Calculated properties

Formula	Case	Method	Remark	Bader charge of Ir (ground state) [e]	Bader charge of Ir (with the core hole, counting its charge) [e]	Range of the initial-state Ir 4f7/2 shifts over the like atoms (highest less lowest) [eV]
(111) surface of iridium with 25% of its fcc hollows occupied by oxygen in a 2×2 superstructure	surface Ir atom (bonded to H and 9 Ir, and to Si of the adsorbate; 1.1 Å below the adsorbate-free surface's top heavy atom; one of 2 alike) beside reacted SiH3(NiPr2) (split into C6H14NSi (on Ir and O), 2 × H (on Ir) and OH (with O from the slab, with no bond to the surface)), coverage 0.98 per nm²	r2SCAN on r2SCAN+rVV10 geometries	other products may be lower	-0.35	-0.48	0.20